## α-gallium nitride, complex of S replacing N and a Ga vacancy, charge 0, spin 1, about C1 symmetry, nucleus: Ga with 4 N at 1.92 to 1.95 Å, 1.94 Å from the atom with the most spin
HSE06 results
remark: the isotropic part lacks core polarization
smallest-magnitude principal value of the ⁶⁹Ga hyperfine tensor: -44.8 MHz
middle principal value of A(⁶⁹Ga) by magnitude: -48.6 MHz
largest-magnitude principal value of the ⁶⁹Ga hyperfine tensor: -50.5 MHz

## zinc-blende GaAs in F-43m, interstitial Ti, charge +1, spin 3/2, about Td symmetry, nucleus: Ga with 4 As at 2.39 to 2.53 Å and 1 Ti at 2.63 Å, 2.63 Å from the atom with the most spin, mean of 4 alike
HSE06 results
remark: the isotropic part lacks core polarization
smallest-magnitude principal value of the ⁶⁹Ga hyperfine tensor: -6.81 MHz
middle principal value of A(⁶⁹Ga) by magnitude: -6.81 MHz
largest-magnitude principal value of the ⁶⁹Ga hyperfine tensor: 6.98 MHz

## InGaZnO4 in P2/m, Rh on Ga's site, Ga and Zn ordered in rows, charge 0, spin 1, about Cs symmetry, nucleus: Ga with 5 O at 1.87 to 2.19 Å, 3.35 Å from the atom with the most spin, mean of 2 alike
HSE06 results
remark: the isotropic part lacks core polarization
smallest-magnitude principal value of the ⁶⁹Ga hyperfine tensor: 18.3 MHz
middle principal value of A(⁶⁹Ga) by magnitude: 19.8 MHz
largest-magnitude principal value of the ⁶⁹Ga hyperfine tensor: 23.9 MHz

## β-Ga2O3 in C2/m, Ca on Ga's site next to Zn on Ga's site, charge -1, spin 1/2, on the Ga site with 4 O at a mean 1.84 Å and the Ga site with 6 O at a mean 2.00 Å, about C1 symmetry, nucleus: Ga with 4 O at 1.81 to 1.86 Å, 1.86 Å from the atom with the most spin
HSE06 results
remark: the isotropic part lacks core polarization
smallest-magnitude principal value of the ⁶⁹Ga hyperfine tensor: -76.0 MHz
middle principal value of A(⁶⁹Ga) by magnitude: -77.8 MHz
largest-magnitude principal value of the ⁶⁹Ga hyperfine tensor: -80.1 MHz

## zinc-blende GaP in F-43m, S on P's site next to a vacancy of Ga, charge -1, spin 1/2, about Cs symmetry, nucleus: Ga with 4 P at 2.34 to 2.38 Å, 2.34 Å from the atom with the most spin, mean of 2 alike
HSE06 results
remark: the isotropic part lacks core polarization
smallest-magnitude principal value of the ⁶⁹Ga hyperfine tensor: -35.8 MHz
middle principal value of A(⁶⁹Ga) by magnitude: -38.3 MHz
largest-magnitude principal value of the ⁶⁹Ga hyperfine tensor: -40.2 MHz